DFT results

formula & symmetry & method & result \\
\hline
SrCdOS & P63mc & r2SCAN shifted to the HSE06 gap & n(0) 2.09; electronic dielectric constant 4.36; index of refraction at 589 nm 2.18; static electronic birefringence 0.055; 589 nm birefringence 0.068; Abbe number 15 \\
NpCaCsCl6 & P-31c & r2SCAN+rVV10 shifted to the HSE06 gap & n(0) 1.59; electronic dielectric constant 2.54; index of refraction at 589 nm 1.61; static electronic birefringence 0.023; 589 nm birefringence 0.026; Abbe number 45 \\
HfS2I2 & C2/m & r2SCAN+rVV10 & me* 1.90 mₑ \\
Sn2PdRuTa2 & I-42d & r2SCAN meta-GGA & mean net atomic charge of Ta from Bader analysis 1.31 e; mean net atomic charge of Ru from Bader analysis -1.40 e; mean net atomic charge of Pd from Bader analysis -1.43 e; mean net atomic charge of Sn from Bader analysis 0.10 e \\
Pa2AcCeO8 & I-4m2 & r2SCAN meta-GGA & Ce magnetic moment 0.82 μB \\
TiTa3Nb4 & P4/mmm & r2SCAN meta-GGA & ωp 7.15 eV; root-mean-square Fermi velocity 4.87 ×10⁵ m/s; ρ0λ product 5.06 ×10⁻¹⁶ Ω m²; ωp,min 7.07 eV; maximum plasma frequency 7.30 eV; ρλ product along the best axis 5.01 ×10⁻¹⁶ Ω m² \\
C12H16Br2N2Na2O7S2 & C2 & HSE06 hybrid DFT & computed minimum vertical gap between the valence and conduction bands 4.60 eV; computed electronic band gap Eg with SOC included 4.54 eV \\
CoTe & P4/nmm & r2SCAN+rVV10 & magnitude of the Co spin magnetic moment with spin-orbit coupling 1.56 μB \\
SnHgTl2Te4 & I-42m & r2SCAN+rVV10 & mean net atomic charge of Tl from Bader analysis 0.49 e; mean net atomic charge of Hg from Bader analysis 0.17 e; mean net atomic charge of Sn from Bader analysis 0.80 e; mean net atomic charge of Te from Bader analysis -0.49 e \\
SnIn2 & Fm-3m & r2SCAN meta-GGA & shortest In–Sn bond length 3.11 Å \\
PuCaCs2Cl6 & Fm-3m & r2SCAN+rVV10 & magnitude of the Pu spin magnetic moment with spin-orbit coupling 5.22 μB; total spin moment M_spin with spin–orbit coupling (SOC) 5.86 μB per formula unit \\
SrSbO2I & Cmcm & HSE06 hybrid DFT & computed minimum vertical gap between the valence and conduction bands 3.90 eV; computed electronic band gap Eg with SOC included 3.55 eV; computed lowest direct bandgap including spin-orbit interaction 3.86 eV \\